MgInGaSe4 (No. 82) | r²SCAN+rVV10 | density ρ 4.72 g cm⁻³ | energy relative to the most stable decomposition products 6 meV/atom | cohesive energy of the solid 3.53 eV per atom